Computed values

Within HSE06, Ge2SiN4 (space group R3m) is found to have a theoretical direct band gap of 3.301 eV.